compound & space group & case & method & result \\
\hline
Fe$_{6}$Rh$_{2}$N & I4/mmm & - & r²SCAN & largest local moment 3.13 Bohr magnetons; saturation magnetization 1.99 T; spin polarization ratio at the Fermi energy (absolute value) 40 %; min(E$_{non}$-FM) − E$_{FM}$ 118 meV per magnetic atom \\
NaClO4 & P-43m & - & HSE06 & theoretical energy gap 7.22 eV \\
LaCu2In & Fm-3m & no spin & GGA-PBE & compression modulus 72 GPa \\
LiLuCdWO$_{6}$ & R3 & - & r²SCAN & ΔE$_{f}$ -2.52 eV/atom \\
Ti$_{2}$NbFe$_{3}$C & I4$_{1}$/amd & - & r²SCAN & cell volume per atom 13.0 Å3/atom \\
NaBe2(BO3)F2 & C2 & - & r2SCAN+rVV10 & ΔE$_{f}$ -3.01 eV/atom \\
tetragonal BaZn$_{2}$As$_{2}$ & - & - & r²SCAN & ΔE$_{f}$ -0.81 eV/atom \\
K2LiRhBr6 & P-3m1 & - & r2SCAN+rVV10 & cell volume per atom 28.3 Å3/atom \\